Calculated properties

## alpha-alumina in R-3c, fluorine at the oxygen position next to zinc at the aluminum position, charge -1, spin 1/2, about C1 symmetry, nucleus: Al with 5 O at 1.83 to 2.00 Å, 3.27 Å from the atom with the most spin
HSE06 results
remark: this charge is never the stable one; the sign means little, as η is near 1
quadrupole coupling constant CQ(²⁷Al): -3.15 MHz
asymmetry of the EFG tensor: 0.98

## (CH3)3CNH2* → CH3C(CH2)(CH3)NH2* + H* on Ir(111) already carrying 2.9 × 10¹⁴ PF3/cm², 1.03 nm² cell
harmonic transition-state theory on r2SCAN+rVV10//rev-vdW-DF2 results
remark: the same calculation in rev-vdW-DF2 missed its lab check on clean surfaces' barriers; may be too fast, as any rise to the separated fragments isn't counted
decadic logarithm of the forward rate coefficient in s⁻¹ at 200 °C: 4.9
decadic logarithm of the forward rate coefficient in s⁻¹ at 300 °C: 6.2
decadic logarithm of the forward rate coefficient in s⁻¹ at 400 °C: 7.1

## a-GaZnO (Ga:Zn = 5:1), O vacancy with two H 3.8 and 4.0 Å away (charge +1; as unbonded H and H on metal; the missing O was bonded to 3 Ga; the metals nearest to the vacant site are Ga at 1.7 Å, Ga at 2.1 Å, Ga at 2.5 Å, Ga at 3.0 Å and Ga at 3.4 Å)
r²SCAN results
remark: not checked against measurements; a learned potential made the glass; this form is never the stable one in HSE06
In, Ga and H hyperfine-induced ESR width (SD of the full spectrum about its centre): 23.2 mT
standard deviation of the full EPR spectrum due to In, Ga and H hyperfine splittings excluding the largest-contributing nucleus: 4.7 mT
spin PR (fraction of the ~170-atom supercell): 0.018

## tungsten carbide in P-6m2, Cd_{i} diffusion
PBEsol on r2SCAN geometries results
remark: not checked against measurements
migration barrier within the (001) plane: 1.60 eV
upper bound on the 3D migration barrier: 4.54 eV
transition-state solution energy of Cd, highest saddle, vs. elemental bulk Cd: 15.72 eV
energy of the true interstitial relative to the lowest-energy configuration, in which it occupies a host site: 0.79 eV
direct interstitial hopping barrier (no intermediate substitutional configuration): 4.07 eV

## monoclinic HfO2 in P21/c, La on Hf's site next to Sn on Hf's site, charge 0, spin 1/2, about C1 symmetry, nucleus: Hf with 7 O at 2.03 to 2.21 Å, 2.18 Å from the atom with the most spin
HSE06 results
remark: the isotropic part lacks core polarization
isotropic hyperfine coupling constant of ¹⁷⁷Hf: -10.3 MHz
¹⁷⁷Hf dipolar HFC A_dip (A∥ = A_iso + 2A_dip): -0.55 MHz

## bare InAs(110), band of the In-O stretch of O bonded to In and Mo (mixed with the skeletal bend at Mo bonded to As, Cl and two O; skeletal bend at In bonded to three As and O; one mode per cell) at the reacting site after the step MoO2Cl2 → MoO2Cl* + Cl*, 1.6 nm² cell
r2SCAN+rVV10 results
remark: not checked against measurements; the product may have lower forms
absolute IR intensity A per cell (E-field perpendicular to the surface): 1.5 km/mol

## hydroxylated (101) face of α-cristobalite SiO2 with 4.9 OH nm⁻² present as single silanols, band of the Hf-O stretch of OH bonded to Hf (mixed with the bend of OH bonded to Hf; the lower in wavenumber of 2 such; 2 modes per cell) at the reacting site before the step Hf-O-H* + ZrCl4 → Hf-O-ZrCl3* + HCl (earlier: HfCl4 binds at O-H and loses Cl as HCl, then H2O replaces the grafted group's Cl with OH, releasing HCl (three times)), 1.6 nm² cell
r2SCAN+rVV10 results
average length of the stretching bonds: 2.016 Å
Cartesian interatomic force constant along the bond: 15.1 eV/Å²
portion of the band attributable to the stated motion: 61 %

## hexagonal gallium nitride, silicon at the gallium position next to the nitrogen self-interstitial, charge +1, spin 1/2, about Cs symmetry
DD-PBE0 on HSE06 geometries results
total spin population on the Ga atoms: 0.03 electrons
total spin population on the N atoms: 0.94 electrons
total spin population on the Si atoms: 0.03 electrons